Calculated properties

| Compound | Symmetry | System | Theory | Result |
|---|---|---|---|---|
| InAlPAs | Pmm2 | -1% biaxial strain in the (001) plane | PBEsol | direction-averaged hole mass mh (harmonic mean) 0.178 mₑ; VRH shear modulus G 34.96 GPa; E_Hill 90.45 GPa; strain energy 1.545 meV/atom; average in-plane stress (tensile positive) -1.006 GPa |
| RuCoAl2 | P4/mmm | - | PBE | B0 188 GPa |